{"formula": "CaZrPt2As2", "sg": "P63/mmc", "xc": "r2SCAN", "mass density [g cm⁻³]": 9.41, "formation energy ΔEcp relative to the most competing phases [meV atom⁻¹]": 35, "cohesive energy per atom [eV per atom]": 5.29, "DOS(EF) [per eV per atom]": 0.38}
{"formula": "Cs2Te2", "sg": "Pbam", "xc": "r²SCAN+rVV10", "hot-hole cooling rate due to polar phonons [eV/ps]": 0.491, "hot-hole mean free time for polar phonon emission [fs]": 7.5, "m* of hot holes [m₀]": 0.952, "dielectric factor 1/ε∞ − 1/ε_0 in the Fröhlich cooling rate": 0.0742}
{"formula": "NiHfTe2", "sg": "P3m1", "xc": "r2SCAN", "enthalpy of formation [eV per atom]": -0.82}
{"formula": "CsLaHg2Cd2", "sg": "P-3m1", "xc": "r2SCAN", "mass density [g cm⁻³]": 7.31, "formation energy ΔEcp relative to the most competing phases [meV atom⁻¹]": 31, "cohesive energy per atom [eV per atom]": 1.63, "DOS(EF) [per eV per atom]": 0.74}
{"formula": "Au2HgTl2Bi", "sg": "R3m", "xc": "r2SCAN", "formation energy ΔEcp relative to the most competing phases [meV atom⁻¹]": 38, "DOS(EF) [per eV per atom]": 0.33}
{"formula": "PdF2-type MgF2", "experimental value": "MgF2 (P42/mnm): size of the birefringence = 0.012 (single crystal, green light, optically positive), refractive index = 1.384 (at 400 nm)", "xc": "HSE06, of the electrons alone, at long wavelengths", "birefringence Δn": 0.000, "optical refractive index": 1.420}
{"formula": "Cs2K5O2I3", "sg": "I4/mmm", "xc": "r²SCAN+rVV10", "enthalpy of formation [eV per atom]": -1.51}
{"formula": "HgBeS2", "sg": "I-42d", "xc": "r2SCAN", "Eg^dir (r2SCAN starting bands) [eV]": 1.88}
{"formula": "Zr2Ni3Pt3", "sg": "P-6m2", "xc": "r2SCAN", "line resistivity at 8 nm linewidth and 300 K (square cross-section, r2SCAN) [μΩ cm]": 37.0}
{"formula": "Cd3W4Se8Br6", "sg": "P312", "xc": "r²SCAN+rVV10 with independent particles and HSE06's gap, where absorption reaches 1 per μm", "absorption onset (α = 1 μm⁻¹) [eV]": 1.91}
{"formula": "Yb2ScTaO6", "sg": "P21/c", "xc": "r2SCAN", "total magnetic moment per atom [μ_B/atom]": 0.00}
{"formula": "Li2AuGa", "sg": "F-43m", "xc": "r2SCAN", "rms electron velocity at the Fermi level [10⁵ m/s]": 11.08}
{"formula": "Y2H3O", "sg": "P-4m2", "xc": "r2SCAN", "enthalpy of formation [eV per atom]": -1.56}
{"formula": "Bi2Be2O5", "sg": "C2/c", "xc": "r²SCAN, of the electrons alone, at long wavelengths", "optical refractive index": 2.340, "birefringence Δn": 0.202}
{"formula": "MgSiS4", "sg": "C2/m", "xc": "r²SCAN+rVV10", "mass density [g cm⁻³]": 2.07, "formation energy ΔEcp relative to the most competing phases [meV atom⁻¹]": 137, "cohesive energy per atom [eV per atom]": 3.99}
{"formula": "BaThTe2", "sg": "P63/mmc", "xc": "r²SCAN, from the optical spectrum", "intraband plasma frequency [eV]": 2.57}
{"formula": "full-Heusler Mn2CrAl", "xc": "PBE", "total magnetic moment per atom [μ_B/atom]": 0.26}
{"formula": "In2(CN2)3", "sg": "R-3c", "xc": "r2SCAN", "remark": "without LO-TO splitting", "maximum zone-center phonon frequency (no LO-TO splitting) [cm-1]": 2261}
{"formula": "Zr2I3Cl", "sg": "Pmn21", "xc": "HSE06 with spin-orbit coupling", "calculated band gap [eV]": 0.84}
{"formula": "YIrC", "sg": "P42/mmc", "xc": "r²SCAN+rVV10", "enthalpy of formation [eV per atom]": -0.61}
{"formula": "BaMgGe2", "sg": "Pnma", "xc": "PBEsol", "minimum plasma energy ħω_p over all directions [eV]": 2.05, "max. eigenvalue of the ωp tensor [eV]": 2.69, "rms electron velocity at the Fermi level [10⁵ m/s]": 4.87, "ρ0λ [10⁻¹⁶ Ω m²]": 48.3, "best-axis ρλ product [10⁻¹⁶ Ω m²]": 37.2, "highest ρλ among the transport axes [10⁻¹⁶ Ω m²]": 63.2}
{"formula": "NaY(O2)2", "sg": "Fddd", "xc": "HSE06", "enthalpy of formation [eV per atom]": -1.79}
{"formula": "SmBiV2O8", "sg": "I-4m2", "xc": "PBEsol, of the electrons alone, at long wavelengths", "optical refractive index": 2.235, "birefringence Δn": 0.272}
{"formula": "Ga2GeTe", "sg": "I-42d", "xc": "r²SCAN+rVV10", "electron band mass [m₀]": 0.06}
{"formula": "NiS2", "sg": "P-4m2", "xc": "r²SCAN, for the best-conducting or the mean polarisation", "lowest plasmon energy for the most conductive or the average polarisation [eV]": 4.44}
{"formula": "Sr6CdH12Br2", "sg": "P-3", "xc": "r2SCAN", "volume per atom [Å³/atom]": 15.8}
{"formula": "CsAgTe", "sg": "P4/nmm", "xc": "r²SCAN+rVV10", "enthalpy of formation [eV per atom]": -0.74}
{"formula": "CsNbWO6", "sg": "Cc", "xc": "r2SCAN", "electronic part of the relative permittivity at the r²SCAN level": 4.65}
{"formula": "K2TlCl3", "sg": "P4/mmm", "xc": "r²SCAN+rVV10", "remark": "without LO-TO splitting", "maximum zone-center phonon frequency (no LO-TO splitting) [cm-1]": 195}
{"formula": "BaGeN2", "sg": "Cmce", "xc": "an optimally tuned hybrid (PBE-based, with a spin-orbit correction)", "calculated difference between the minimum direct gap and the fundamental gap with the optimally tuned hybrid functional [eV]": 0.00}
{"formula": "Cs6OSe2", "sg": "Fm-3m", "xc": "HSE06+D3", "volume per atom [Å³/atom]": 35.6}
{"formula": "LiTl2YF6", "sg": "Fm-3m", "xc": "DD-r²SCANH with spin-orbit coupling", "offset of the lowest direct gap above the band gap computed with DD-r²SCANH [eV]": 0.00}